ZrPtSi (F-43m) by DFT-PBEsol -> computed minimum vertical band gap 1.872 eV
antifluorite Na2Se (Fm-3m) by DFT-PBEsol (remark: doubtful) -> hole conductivity effective mass (directional harmonic mean) 0.729 m_e
trigonal GaAl2N3 (P3m1) by r2SCAN+SOC -> electron band mass 0.26 m_e
trigonal ordered Mg0.5Zn0.5O (P3m1), +1.5% uniaxial strain parallel to [0001] by DFT-PBEsol (remark: doubtful) -> hole conductivity effective mass (directional harmonic mean) 0.748 m_e